[r2SCAN ΔSCF on r2SCAN+rVV10 geometries] pristine cobalt (0001) substrate, surface Co atom (bonded to 2 H and 9 Co; 0.1 Å above the adsorbate-free surface's top heavy atom) beside reacted Si2H6 (split into H4Si2 (on Co) and 2 × H (on Co)), coverage 1.19 per nm² (remark: its lab check passed, but had no case like this; its calibration, in a metal, may not carry over; other products may be lower; about the mean of a spin-split line): binding energy of the Co 2p3/2 photoemission line (zero at the Fermi level, calibrated using one measured line) = 778.43 eV